Simulation summary

Formula  Space group  System  Theory  Remark  Result
clean TiN(100) surface  -  reaction MoCp2H2 → MoH2(C5H5)* + C5H5* (MoCp2H2 = bis(cyclopentadienyl)dihydridomolybdenum), 1.16 nm² cell, gas at 10 Pa  transition-state theory on r2SCAN+rVV10  this method missed its lab check on sticking probabilities; a higher saddle may lie on the way; crowded by its periodic images; the adsorbed molecule has a nearly broken bond  Arrhenius activation energy of the reaction from the adsorbed state at 250 °C 0.11 eV; log10 of the first-order pre-exponential factor for reaction of the adsorbed species in s⁻¹ at 250 °C 13.2; log10 of the surface reaction rate constant relative to the adsorbed state, k in s⁻¹, T = 250 °C 12.2; log10 of the forward rate per site in s⁻¹ at 250 °C, ignoring the reverse reaction 4.2
unsupported 6-cation-layer HfO2 (101) slab cleaved from the tetragonal P42/nmc phase  -  indexed on a 3.6 × 3.6 × 5.2 Å cell, bare, doped with 1 Al for Hf and 1 F for O per 45 Å² cell, dopants in the middle layers  r2SCAN+rVV10  not checked against measurements; the doped film is only metastable  minimum Al–F distance 2.66 Å; average bond vector change in regions remote from the dopants 0.12 Å
reaction H2O* + Br* → HBr* + OH* on Si-terminated tetragonal MoSi2(112)  -  -  harmonic transition-state theory on optB88-vdW//rev-vdW-DF2  the same calculation in rev-vdW-DF2 missed its lab check on barriers  log₁₀(k_−1/s⁻¹), reverse step, per site with θ = 1 for each reacting adsorbate, T = 300 °C 12.1
OH/H-terminated Si(100)-(2×1) (one of each per dimer, all OH on the same side of the dimer row)  -  surface Si atom (bonded to O and 2 Si, and to O of the adsorbate; 1.4 Å below the adsorbate-free surface's top heavy atom) beside reacted acetic acid (inserted into a surface Si-Si bond), coverage 0.85 per nm²  r2SCAN on r2SCAN+rVV10 geometries  other products may be lower  ground-state Bader charge of Si 1.53 e; final-state partial charge on Si from Bader analysis, including the charge of the core hole 0.85 e
the reaction ring-C6* → chain-C6* on Al/Rh-terminated RhAl(110)  -  chain-C6: a chain of bare carbon atoms, ring-C6: a ring of bare carbon atoms  RPBE//rev-vdW-DF2  not checked against measurements  reaction energy relative to isolated adsorbed species, without coadsorbate interactions -1.63 eV
metallic rhodium  Fm-3m, no. 225  freestanding 1.1 nm thick membrane with (111) surface orientation, made, 5 atomic layers, 300 K, current along [1-21]  RPBE on rescaled r2SCAN geometries  not checked against measurements; functionals differ widely on its moments  width-normalized ballistic conductance at ΔE_F = -0.2 eV 26.5 G₀/nm; width-normalized ballistic conductance at ΔE_F = -0.1 eV 25.3 G₀/nm; width-normalized ballistic conductance at ΔE_F = +0.1 eV 25.0 G₀/nm; width-normalized ballistic conductance at ΔE_F = +0.2 eV 24.8 G₀/nm
the gas-phase reaction CdCl → Cd + Cl  -  -  PBE0-D3(BJ)  -  bond dissociation enthalpy, ΔH_298 199.9 kJ/mol; entropy change of the reaction at 298 K and 1 bar 80 J/(mol K)
4H-SiC:N (P63mc, [N] = 1.0×10²¹ cm⁻³, 2.08% of Si sites)  -  periodic array of neutral dopants, site beside 4 C (hexagonal), at the undoped r2SCAN lattice, site symmetry 3m, no spin-orbit coupling  r2SCAN meta-GGA  not checked against measurements; another form is close in energy, and other methods may prefer it  scattering potential of the dopant for conduction electrons (product of cell volume and r.m.s. matrix element, wave vector change 1.18 Å⁻¹, 0.00 eV from the band edge) 35 eV Å³